DFT results

Q: What does DFT-r2SCAN give for tetragonal trinickel phosphide (Ni$_{3}$P) (space group No. 82)?
A: The shear modulus G is 63 GPa and the elastic modulus (E) is 173 GPa.

Q: What does DFT-r2SCAN give for tetragonal Li$_{2}$CaTiO$_{4}$ (space group No. 121)?
A: The shear modulus G is 37 GPa and the elastic modulus (E) is 97 GPa.

Task: estimate the DFT-r2SCAN result for cadmoindite (cadmium indium sulfide).
Answer: shear modulus G 24 GPa and elastic modulus (E) 66 GPa

Q: What does DFT-r2SCAN give for Sc8Bi7Se (space group Fm-3m)?
A: The shear modulus G is 39 GPa and the elastic modulus (E) is 97 GPa.

Task: estimate the r2SCAN+U+rVV10 result for CuGaCl4 (space group P-42c).
Answer: shear modulus G 9 GPa and elastic modulus (E) 23 GPa

Q: What does DFT-r2SCAN give for hexagonal WRu$_{6}$Ir (space group No. 187)?
A: The shear modulus G is 211 GPa and the elastic modulus (E) is 525 GPa.

Q: What does DFT-r2SCAN give for tetragonal InGa$_{3}$Sb$_{4}$ (space group No. 121)?
A: The shear modulus G is 31 GPa and the elastic modulus (E) is 77 GPa.

Task: estimate the r2SCAN+U result for monoclinic NaLiMo$_{2}$O$_{4}$ (space group No. 12).
Answer: shear modulus G 52 GPa and elastic modulus (E) 135 GPa

Q: What does r2SCAN+U give for monoclinic Bi$_{4}$Ni$_{2}$O$_{9}$ (space group No. 14)?
A: The shear modulus G is 57 GPa and the elastic modulus (E) is 147 GPa.

Task: estimate the DFT-r2SCAN result for tetragonal SrLa$_{2}$B$_{15}$H$_{2}$ (space group No. 139).
Answer: shear modulus G 103 GPa and elastic modulus (E) 242 GPa

Task: estimate the DFT-r2SCAN result for half-Heusler NbCoGe.
Answer: shear modulus G 108 GPa and elastic modulus (E) 274 GPa

Q: What does DFT-r2SCAN give for monoclinic RbNb$_{3}$Se$_{3}$ (space group No. 11)?
A: The shear modulus G is 14 GPa and the elastic modulus (E) is 35 GPa.